Simulation summary

At the HSE06 on r2SCAN+rVV10 geometries level, wz-GaN:Zn,Ti with 25% Zn and 25% Ti as percentages of all cation sites (zero external stress, single Ga₂₄Zn₁₂Ti₁₂N₄₈ SQS cell, lowest-lying free (unconstrained) switching path found, 48-f.u. cell) shows a calculated band gap (at the transition state) of 2.36 eV.

At the LDA level, Ti-doped antipolar orthorhombic Pbca ZrO₂ with 6.25% of the cation sites occupied by Ti (polar-phase (111) in-plane lattice, ε∥ = +1%, this phase in its lowest-energy epitaxial orientation, single quasirandom Zr₃₀Ti₂O₆₄ supercell) (remark: not checked against measurements) shows a calculated band gap (counting any defect levels) of 2.99 eV.

At the LDA level, rutile-structured TiO₂ with Ti-site Hf substitution (1 in 8 f.u.) ((110) thin film commensurately strained to MoO₂, film space group Cm) (remark: not checked against measurements; for one orientation of the dopants) shows a calculated band gap of 2.09 eV.

According to HSE06 on r2SCAN+rVV10 geometries, zinc blende Al0.75Sc0.25N with Ge on 12.5% of the cation sites and compensating vacancies on 4.17% of the cation sites (stress-free, one quasi-random Al28Sc12Ge6N48 cell) (remark: this method missed its lab check) has a calculated band gap (counting any defect levels) of 2.79 eV.

At the DD-PBE0 on r2SCAN+rVV10 geometries level, Ruddlesden-Popper Ca2TiO4 ((001) film at +2% biaxial strain, space group P42/ncm) (remark: not checked against measurements) shows a calculated band gap of 4.00 eV.

According to LDA, the antipolar Pbca phase of Hf₀.₅Zr₀.₅O₂ with 6.25% of anion sites occupied by N and 3.12% of O sites left vacant for charge compensation (fully relaxed Hf₁₆Zr₁₆O₅₈N₄ supercell, one special quasi-random structure) (remark: not checked against measurements) has a calculated band gap (counting any defect levels) of 2.94 eV.

At the LDA level, tetragonal (P42/nmc) HfO2 with Ca on 3.12% of the cation sites and compensating vacancies on 1.56% of the O sites (clamped to the polar phase's (111) plane at -3% biaxial strain, in its own lowest orientation, one quasi-random Hf31CaO63 cell) (remark: not checked against measurements; the tetragonal cell is distorted, and is tetragonal only on average) shows a calculated band gap (counting any defect levels) of 3.91 eV.

According to HSE06, monoclinic (P21/c) ZrO2 with Al on 6.25% of the cation sites and W on 3.12% of the cation sites (stress-free, one quasi-random Zr29Al2WO64 cell) (remark: not checked against measurements) has a calculated band gap (counting any defect levels) of 4.12 eV.